Simulation summary

Within DFT (r2SCAN), an I$_{\mathrm{Te}}$ center (6-fold site) in Nb$_{3}$Te$_{4}$ [P6$_{3}$/m, #176] (substitution level 1/16) is found to have a lattice constant a of 10.87 angstrom, a unit-cell edge length c of 3.667 angstrom, an avg. dopant–NN distance (6 neighbors) of 3.044 angstrom and a relative change in volume per atom of 1.250 %.

Ga3AlP2As2 [P-4m2] was studied in DFT (r2SCAN), where its lattice constant a equals 3.939 angstrom and its unit-cell edge length c equals 11.10 angstrom.

A Mn$_{\mathrm{Cu}}$ center (site 2 of 2) in Cu$_{6}$Mg$_{6}$Ca [C2/m, #12] (substitution level 1/12) was studied in DFT (r2SCAN), where its lattice constant a equals 10.60 angstrom, its b lattice parameter equals 9.209 angstrom, its unit-cell edge length c equals 5.196 angstrom, its avg. dopant–NN distance (10 neighbors) equals 2.745 angstrom and its relative change in volume per atom equals 1.663 %.

Within DFT (r2SCAN), NbGeC$_{2}$ [P3m1, #156] is found to have a lattice constant a of 3.303 angstrom and a unit-cell edge length c of 22.27 angstrom.